tetragonal CaBaP (space group No. 129)
functional: PET-MAD-S 1.6 (machine-learned potential)
bulk modulus B: 39 GPa

tetragonal Ga₂Sr₃O₆ (space group No. 139)
functional: MACE-MPA-0 (machine-learned potential)
bulk modulus B: 111 GPa

triclinic InSe₂ (space group No. 1)
functional: HSE06
bulk modulus B: 12 GPa

AlPd2Cu (space group P4/mmm)
functional: EAM (force field)
remark: doubtful: it relaxed to a cell whose proportions differ from the given one's by over 8%
bulk modulus B: 138 GPa

tetragonal Ni₃Co₃IrMo (space group No. 115)
functional: MACE-MPA-0 (machine-learned potential)
bulk modulus B: 217 GPa

Cs2CeCl6 (space group P-3m1)
functional: r2SCAN
bulk modulus B: 15 GPa

rhombohedral HgSbP (space group No. 160)
functional: PBEsol
bulk modulus B: 26 GPa

tetragonal CrNa₃O₄ (space group No. 121)
functional: CHGNet 0.3.0 (machine-learned potential)
bulk modulus B: 36 GPa

monoclinic Co₂SnSeS₂ (space group No. 12)
functional: PBEsol
bulk modulus B: 86 GPa

hexagonal HfSSe (space group No. 186)
functional: rev-vdW-DF2
bulk modulus B: 36 GPa

tetragonal Bi₅Co₅V₄ (space group No. 82)
functional: PET-OMat-S (machine-learned potential)
bulk modulus B: 96 GPa

monoclinic Hf₂NbTe₃SSe₂ (space group No. 8)
functional: rVV10
bulk modulus B: 33 GPa

monoclinic Ag₃RuCa₂O₆ (space group No. 12)
functional: MACE-MPA-0 (machine-learned potential)
bulk modulus B: 85 GPa

Hf3VCo4 (space group P4/mmm)
functional: LDA
remark: doubtful
bulk modulus B: 204 GPa

monoclinic C₅H₈Cl₈Ta₂O₅ (space group No. 14)
functional: PET-OMat-S+D3(BJ) (machine-learned potential)
bulk modulus B: 10 GPa

HfTa6Nb2 (space group P-3m1)
functional: PET-OMat-S (machine-learned potential)
bulk modulus B: 164 GPa

monoclinic Sn₄AgAuNi₂ (space group No. 10)
functional: r2SCAN
bulk modulus B: 101 GPa

tetragonal Au₅MgP (space group No. 123)
functional: PBEsol
bulk modulus B: 132 GPa

rhombohedral ScBiCl₆ (space group No. 148)
functional: PET-OMat-S+D3(BJ) (machine-learned potential)
bulk modulus B: 27 GPa

cubic HgBe₃S₄ (space group No. 215)
functional: PBE0
bulk modulus B: 87 GPa

orthorhombic CrPO₄ (space group No. 63), under an applied pressure of 15 GPa
functional: MACE-MPA-0 (machine-learned potential)
bulk modulus B: 195 GPa

Rb2NbCl6 (space group Fm-3m)
functional: PET-MAD-S 1.6 (machine-learned potential)
bulk modulus B: 14 GPa

tetragonal PtRbCsH₄ (space group No. 119)
functional: PBEsol
bulk modulus B: 14 GPa

trigonal RhIrBaO₆ (space group No. 162)
functional: SevenNet-l3i5 (machine-learned potential)
bulk modulus B: 76 GPa

orthorhombic SnTi₂SiO₈ (space group No. 44)
functional: SevenNet-0+D3(BJ) (machine-learned potential)
bulk modulus B: 220 GPa

trigonal Pd₂Pt₇ (space group No. 162)
functional: EAM (force field)
bulk modulus B: 281 GPa

tetragonal InMg₂Rh₃ (space group No. 123)
functional: PBEsol
bulk modulus B: 141 GPa

hexagonal ZnTe (space group No. 181)
functional: r2SCAN
bulk modulus B: 54 GPa
experiment: ZnTe (zincblende, F-43m): bulk modulus = 51 GPa

rhombohedral Al₂Fe₅ (space group No. 166)
functional: EAM (force field)
bulk modulus B: 142 GPa

trigonal MgPb₅SeTe₅ (space group No. 156)
functional: GFN1-xTB (tight binding)
bulk modulus B: 76 GPa

orthorhombic WTaC₂ (space group No. 44), in the TaWN₂ lattice
functional: r2SCAN
bulk modulus B: 413 GPa

NaLiNb2Te4 (space group P-3m1), on the lattice of NaLiNb2Se4
functional: PET-OMat-S (machine-learned potential)
bulk modulus B: 126 GPa